First-principles data

## Y(CN2)F in #63
r2SCAN meta-GGA results
average on-site harmonic force constant for yttrium: 196 N/m
average on-site harmonic force constant for carbon: 910 N/m
average on-site harmonic force constant for nitrogen: 520 N/m
average on-site harmonic force constant for fluorine: 100 N/m

## MnSc2Se2S2 in #8
r2SCAN meta-GGA results
average on-site harmonic force constant for manganese: 63 N/m
average on-site harmonic force constant for scandium: 130 N/m
average on-site harmonic force constant for selenium: 111 N/m
average on-site harmonic force constant for sulfur: 108 N/m

## Er2Mg2Ru in #139
r2SCAN meta-GGA results
average on-site harmonic force constant for erbium: 112 N/m
average on-site harmonic force constant for magnesium: 49 N/m
average on-site harmonic force constant for ruthenium: 123 N/m

## VAs in Cmcm
r2SCAN meta-GGA results
average on-site harmonic force constant for vanadium: 159 N/m
average on-site harmonic force constant for arsenic: 174 N/m

## HfSnS4 in #10
r²SCAN+rVV10 results
average on-site harmonic force constant for hafnium: 158 N/m
average on-site harmonic force constant for tin: 171 N/m
average on-site harmonic force constant for sulfur: 126 N/m

## KBiSe2 in R-3m
r²SCAN+rVV10 results
average on-site harmonic force constant for potassium: 35 N/m
average on-site harmonic force constant for bismuth: 82 N/m
average on-site harmonic force constant for selenium: 69 N/m

## Cu4NiSi2S7 in #1
r2SCAN meta-GGA results
average on-site harmonic force constant for copper: 71 N/m
average on-site harmonic force constant for nickel: 118 N/m
average on-site harmonic force constant for silicon: 265 N/m
average on-site harmonic force constant for sulfur: 179 N/m

## luzonite-type InGa3N4
r2SCAN meta-GGA results
average on-site harmonic force constant for indium: 294 N/m
average on-site harmonic force constant for gallium: 273 N/m
average on-site harmonic force constant for nitrogen: 281 N/m

## monoclinic LaTaO4
r2SCAN meta-GGA results
average on-site harmonic force constant for lanthanum: 187 N/m
average on-site harmonic force constant for tantalum: 473 N/m
average on-site harmonic force constant for oxygen: 201 N/m

## Tb3ReO7 in #38
r2SCAN meta-GGA results
average on-site harmonic force constant for terbium: 217 N/m
average on-site harmonic force constant for rhenium: 612 N/m
average on-site harmonic force constant for oxygen: 198 N/m

## Na3Ni(CO3)(PO4) in P21/m
r²SCAN+U results
average on-site harmonic force constant for sodium: 57 N/m
average on-site harmonic force constant for nickel: 193 N/m
average on-site harmonic force constant for carbon: 908 N/m
average on-site harmonic force constant for phosphorus: 1015 N/m
average on-site harmonic force constant for oxygen: 358 N/m

## PbSbO2Cl in Cmcm
r2SCAN meta-GGA results
average on-site harmonic force constant for lead: 80 N/m
average on-site harmonic force constant for antimony: 264 N/m
average on-site harmonic force constant for oxygen: 152 N/m
average on-site harmonic force constant for chlorine: 32 N/m

## CaO2 in #15
r2SCAN meta-GGA results
average on-site harmonic force constant for calcium: 146 N/m
average on-site harmonic force constant for oxygen: 190 N/m

## monoclinic SiP2O7 in P21/c
r2SCAN meta-GGA results
average on-site harmonic force constant for silicon: 484 N/m
average on-site harmonic force constant for phosphorus: 1080 N/m
average on-site harmonic force constant for oxygen: 433 N/m

## Mg6Cu16Si7-type Hf6Ni16Ge7
r2SCAN meta-GGA results
average on-site harmonic force constant for hafnium: 156 N/m
average on-site harmonic force constant for nickel: 144 N/m
average on-site harmonic force constant for germanium: 198 N/m

## Ca2MgNpN4 in #139
r2SCAN meta-GGA results
average on-site harmonic force constant for calcium: 176 N/m
average on-site harmonic force constant for magnesium: 72 N/m
average on-site harmonic force constant for neptunium: 514 N/m
average on-site harmonic force constant for nitrogen: 163 N/m

## KV5S8 in Cm
r2SCAN meta-GGA results
average on-site harmonic force constant for potassium: 25 N/m
average on-site harmonic force constant for vanadium: 162 N/m
average on-site harmonic force constant for sulfur: 142 N/m

## Sr6TeSe5 in #12
r²SCAN+rVV10 results
average on-site harmonic force constant for strontium: 74 N/m
average on-site harmonic force constant for tellurium: 87 N/m
average on-site harmonic force constant for selenium: 71 N/m

## BaF3 in #59
r2SCAN meta-GGA results
average on-site harmonic force constant for barium: 102 N/m
average on-site harmonic force constant for fluorine: 59 N/m

## SrZrWO6 in #163
r2SCAN meta-GGA results
average on-site harmonic force constant for strontium: 90 N/m
average on-site harmonic force constant for zirconium: 363 N/m
average on-site harmonic force constant for tungsten: 616 N/m
average on-site harmonic force constant for oxygen: 223 N/m

## YScSi2O7 in #5
r2SCAN meta-GGA results
average on-site harmonic force constant for yttrium: 250 N/m
average on-site harmonic force constant for scandium: 260 N/m
average on-site harmonic force constant for silicon: 720 N/m
average on-site harmonic force constant for oxygen: 308 N/m

## wurtzite InSb in P63mc
r²SCAN+rVV10 results
average on-site harmonic force constant for indium: 111 N/m
average on-site harmonic force constant for antimony: 130 N/m

## Cs2RbPaSe4 in #10
r²SCAN+rVV10 results
average on-site harmonic force constant for cesium: 28 N/m
average on-site harmonic force constant for rubidium: 46 N/m
average on-site harmonic force constant for protactinium: 214 N/m
average on-site harmonic force constant for selenium: 76 N/m

## Mg2TaVO6 in #146
r²SCAN+U results
average on-site harmonic force constant for magnesium: 166 N/m
average on-site harmonic force constant for tantalum: 495 N/m
average on-site harmonic force constant for vanadium: 293 N/m
average on-site harmonic force constant for oxygen: 212 N/m